Calculated properties

According to r2SCAN+rVV10, InAsS<sub>3</sub> (space group Pnma) has a mean electron effective mass of 0.45 m_e. According to r2SCAN+rVV10, Eu<sub>2</sub>GeSe<sub>4</sub> (space group P2<sub>1</sub>/m) has a distance to the next valence band of its spin of 0.00 eV and a distance to the valence top of the other spin of 1.52 eV.